At the transition-state theory on r2SCAN-D4//PBE0-D3(BJ) level, the gas-phase reaction PH2(tBu) + H2O → PH2(OH) + isobutane (remark: not checked against measurements; the barrier from the reactants' complex may be much higher) shows a log10 of the pseudo-first-order rate constant in s⁻¹ at 100 Pa of co-reactant and 200 °C of -28.0, a log10 of the pseudo-first-order rate constant in s⁻¹ at 100 Pa of co-reactant and 300 °C of -22.6 and a log10 of the pseudo-first-order rate constant in s⁻¹ at 100 Pa of co-reactant and 400 °C of -18.9.

According to transition-state theory on r2SCAN-D4//PBE0-D3(BJ), the gas-phase reaction SiH3(NsBu2) + H2O → SiH2(NsBu2)(OH) + H2 (remark: not checked against measurements; the barrier from the reactants' complex may be much higher) has a log10 of the pseudo-first-order rate constant in s⁻¹ at 100 Pa of co-reactant and 200 °C of -11.5, a log10 of the pseudo-first-order rate constant in s⁻¹ at 100 Pa of co-reactant and 300 °C of -9.2 and a log10 of the pseudo-first-order rate constant in s⁻¹ at 100 Pa of co-reactant and 400 °C of -7.6.

At the transition-state theory on CCSD(T)//PBE0-D3(BJ) level, the gas-phase reaction SiH3(NiPr2) + NH3 → SiH3(NH2) + HNiPr2 (remark: not checked against measurements; the barrier from the reactants' complex may be much higher) shows a log10 of the pseudo-first-order rate constant in s⁻¹ at 100 Pa of co-reactant and 200 °C of -12.1, a log10 of the pseudo-first-order rate constant in s⁻¹ at 100 Pa of co-reactant and 300 °C of -9.7 and a log10 of the pseudo-first-order rate constant in s⁻¹ at 100 Pa of co-reactant and 400 °C of -8.0.

At the transition-state theory on r2SCAN-D4//PBE0-D3(BJ) level, the gas-phase reaction In(OEt)3 + H2O → In(OH)(OEt)2 + EtOH (remark: not checked against measurements; the saddle lies below the separated products; the reactants first form a complex; the barrier from the reactants' complex may be much higher; at the collision or kT/h limit) shows a log10 of the pseudo-first-order rate constant in s⁻¹ at 100 Pa of co-reactant and 300 °C of 6.9.

According to transition-state theory on ωB97M-V//PBE0-D3(BJ), the gas-phase reaction Cu(hfac)2 + H2 → CuH(hfac) + Hhfac (hfac: hexafluoroacetylacetonato) (remark: not checked against measurements; the saddle lies below the separated products; oxidative addition wasn't searched) has a log10 of the pseudo-first-order rate constant in s⁻¹ at 100 Pa of co-reactant and 200 °C of -9.7, a log10 of the pseudo-first-order rate constant in s⁻¹ at 100 Pa of co-reactant and 300 °C of -7.1 and a log10 of the pseudo-first-order rate constant in s⁻¹ at 100 Pa of co-reactant and 400 °C of -5.4.

According to transition-state theory on CCSD(T)//PBE0-D3(BJ), the gas-phase reaction TiBr4 + H2S → TiBr3(SH) + HBr (remark: not checked against measurements; the barrier from the reactants' complex may be much higher) has a log10 of the pseudo-first-order rate constant in s⁻¹ at 100 Pa of co-reactant and 200 °C of -7.2, a log10 of the pseudo-first-order rate constant in s⁻¹ at 100 Pa of co-reactant and 300 °C of -5.3 and a log10 of the pseudo-first-order rate constant in s⁻¹ at 100 Pa of co-reactant and 400 °C of -4.0.

At the transition-state theory on ωB97M-V//PBE0-D3(BJ) level, the gas-phase reaction AsF3 + H2O → AsF2(OH) + HF (remark: not checked against measurements; the barrier from the reactants' complex may be much higher) shows a log10 of the pseudo-first-order rate constant in s⁻¹ at 100 Pa of co-reactant and 200 °C of -5.4, a log10 of the pseudo-first-order rate constant in s⁻¹ at 100 Pa of co-reactant and 300 °C of -4.0 and a log10 of the pseudo-first-order rate constant in s⁻¹ at 100 Pa of co-reactant and 400 °C of -3.0.

At the transition-state theory on r2SCAN-D4//ωB97M-V level, the gas-phase reaction ZnBr2 + H2O → ZnBr(OH) + HBr (remark: not checked against measurements; the saddle lies below the separated products; the barrier from the reactants' complex may be much higher) shows a log10 of the pseudo-first-order rate constant in s⁻¹ at 100 Pa of co-reactant and 200 °C of -3.3, a log10 of the pseudo-first-order rate constant in s⁻¹ at 100 Pa of co-reactant and 300 °C of -1.4 and a log10 of the pseudo-first-order rate constant in s⁻¹ at 100 Pa of co-reactant and 400 °C of -0.5.